DFT results

1. MoTe₄Br [P1̄, triclinic], two-dimensional (2D) nanosheet, 2 monolayers: r2SCAN+rVV10 CBM depth below vacuum 4.0 eV
2. InGaS₃(101̄0) surface [R32, rhombohedral], film 5.6 angstroms in thickness: PBE+D4 CBM depth below vacuum 4.5 eV
3. NaTaO3 [R3c], (11-20) surface, 11.0 Å film: DFT-r2SCAN CBM depth below vacuum 3.3 eV
4. CdCl2-type cobaltous chloride [R3̄m, rhombohedral], two-dimensional (2D) nanosheet, 5 monolayers: HSE03 CBM depth below vacuum 4.2 eV
5. YAgTe2 [P-421m], (100) surface, 13.8 Å film: DFT (LDA) CBM depth below vacuum 4.6 eV
6. ordered Ge₀.₅Si₀.₅O₂(010) surface [P2₁/c, monoclinic], film 8.6 angstroms in thickness: HSE06@PBE CBM depth below vacuum 5.0 eV
7. CdPbO₂(010) surface [P2₁/m, monoclinic], film 4.0 angstroms in thickness: HSE06@PBE CBM depth below vacuum 2.5 eV
8. ordered InAs₀.₄Sb₀.₆(112̄0) surface [R3m, rhombohedral], film 6.7 angstroms in thickness: DFT-r2SCAN CBM depth below vacuum 4.4 eV
9. Li₂ZrMoO₆(112̄0) surface [R3̄, rhombohedral], film 7.6 angstroms in thickness: DFT (LDA) CBM depth below vacuum 5.1 eV
10. In3AlGa2S6, sheet: DFT-PBEsol (remark: doubtful) CBM depth below vacuum 4.5 eV
11. InAl4P3As2 [R3m], (11-20) surface, 6.0 Å film: DFT-PBE CBM depth below vacuum 4.9 eV
12. CdHgSSe(112̄0) surface [R3m, rhombohedral], film 4.2 angstroms in thickness: DFT-PBEsol CBM depth below vacuum 4.0 eV
13. AgTlSe(010) surface [Pnma, orthorhombic], film 9.2 angstroms in thickness: DFT (LDA) CBM depth below vacuum 4.0 eV
14. alpha-quartz GeO2 [P3121], (0001) surface, 7.7 Å film: HSEsol CBM depth below vacuum 5.4 eV
15. anatase titanium(IV) oxide(110) surface, film 4.0 angstroms in thickness: DFT-PBEsol CBM depth below vacuum 4.1 eV; vs expt.: TiO2 (anatase, I41/amd): electron affinity = 4.1 eV (conduction band minimum relative to vacuum)
16. cotunnite-type barium diiodide(001) surface, film 16.3 angstroms in thickness: rSCAN CBM depth below vacuum 2.3 eV
17. wurtzite cadmium monosulfide(112̄0) surface [P6₃mc, hexagonal], film 8.3 angstroms in thickness: HSE06@PBE CBM depth below vacuum 4.0 eV; vs expt.: CdS (P63mc): electron affinity = 4.5 eV (approximate value)
18. h-gallium monotelluride, two-dimensional (2D) nanosheet, 2 monolayers: PBE+D3(BJ) CBM depth below vacuum 4.1 eV
19. Al3BAs4 [R3m], (11-20) surface, 7.7 Å film: DFT-PBE CBM depth below vacuum 4.1 eV
20. theta-aluminum(III) oxide(100) surface, film 17.4 angstroms in thickness: PBEsol+D3 CBM depth below vacuum 2.9 eV; vs expt.: Al2O3 (phase not stated): electron affinity = 1 eV
21. CdZn₂Se₃(112̄0) surface [P3m1, trigonal], film 8.3 angstroms in thickness: HSE06@PBE CBM depth below vacuum 3.9 eV
22. WSSe [P3̄m1, trigonal], two-dimensional (2D) nanosheet, 4 monolayers: HSEsol CBM depth below vacuum 4.3 eV
23. InGa₂PSb₂(010) surface [Imm2, orthorhombic], film 8.6 angstroms in thickness: WC CBM depth below vacuum 4.3 eV
24. GeBi₂Te₄ [R3̄m, rhombohedral], two-dimensional (2D) nanosheet, 2 monolayers: DFT-PBEsol CBM depth below vacuum 4.3 eV
25. TiSi₂O₆(001) surface [C2/c, monoclinic], film 5.0 angstroms in thickness: DFT-PBEsol CBM depth below vacuum 6.7 eV
26. CuPt-ordered InP₀.₅As₀.₅(112̄0) surface, film 4.2 angstroms in thickness: PBE0@PBE CBM depth below vacuum 3.0 eV
27. Sc2BiO4Br [P4/mmm], (101) surface, 10.8 Å film: HSEsol CBM depth below vacuum 2.5 eV
28. γ-TaNO(001) surface, film 19.2 angstroms in thickness: DFT-PBE CBM depth below vacuum 4.3 eV
29. GST-124 [R3m, rhombohedral], two-dimensional (2D) nanosheet, 1-layer: rev-vdW-DF2 (remark: doubtful) CBM depth below vacuum 4.9 eV
30. CdMgTe2 [P3m1], (11-20) surface, 9.3 Å film: HSE06@PBE CBM depth below vacuum 3.4 eV
31. thortveitite-type indium digermanate(110) surface [C2/m, monoclinic], film 5.3 angstroms in thickness: PBEsol+D3 CBM depth below vacuum 5.8 eV
32. Ga2AlSb3 [P3m1], (11-20) surface, 8.6 Å film: DFT-PBE CBM depth below vacuum 4.0 eV